| Compound | System | Functional | Rh-F distance (bond that the reaction breaks) [Å] | Rh-F Mayer bond order (bond that the reaction breaks) | Si-Cl distance (bond that the reaction breaks) [Å] | Si-Cl Mayer bond order (bond that the reaction breaks) | Rh-Cl distance (bond that the reaction forms) [Å] | Rh-Cl Mayer bond order (bond that the reaction forms) |
|---|---|---|---|---|---|---|---|---|
| intermediate in the gas-phase exchange of ligands between RhF₆ and SiCl₄ to give RhClF₅ and SiCl₃F | multiplicity 4, sole reacting bonds old Rh-F and new Si-F | ωB97X-D3(BJ) | 2.17 | 0.21 | 5.84 | 0.00 | 4.09 | 0.00 |